{"formula": "ZrTe3O8", "sg": "#206", "xc": "r2SCAN", "ΔE(VB1–VB2) [eV]": 0.00}
{"formula": "TlUCl6", "sg": "#12", "xc": "r2SCAN+U shifted to the HSE06 gap", "refractive index in the long-wavelength limit": 1.87, "high-frequency dielectric constant": 3.50, "index of refraction at 589 nm": 1.93, "long-wavelength birefringence": 0.043, "birefringence at 589 nm": 0.049, "Abbe no.": 19}
{"formula": "Ba2Pd4In3Bi", "sg": "#115", "xc": "r2SCAN", "5d-projected local density of states at the Fermi level per eV per barium atom": 0.39, "4d-projected local density of states at the Fermi level per eV per palladium atom": 0.18, "5s-projected local density of states at the Fermi level per eV per indium atom": 0.079, "5p-projected local density of states at the Fermi level per eV per indium atom": 0.54, "6s-projected local density of states at the Fermi level per eV per bismuth atom": 0.033, "6p-projected local density of states at the Fermi level per eV per bismuth atom": 0.41}
{"formula": "TaNiAl", "sg": "#38", "xc": "r2SCAN", "remark": "metallic, and in good metals electrons carry most of the heat", "Pugh ratio (K/G)": 1.67, "longitudinal speed of sound [km/s]": 5.70, "transverse elastic wave velocity v_t [km/s]": 3.29, "Debye-averaged speed of sound [km/s]": 3.65, "θ_D [K]": 452, "lower limit of lattice thermal conductivity [W/(m·K)]": 1.2}